Simulation summary

- BaTi(AsO4)2 (#147): r2SCAN meta-GGA shortest As–O distance 1.66 Å, shortest Ti–O distance 1.94 Å, shortest Ba–O distance 2.98 Å
- MnNi2Au (#123): r2SCAN meta-GGA shortest Mn–Ni distance 2.63 Å, shortest Ni–Au distance 2.63 Å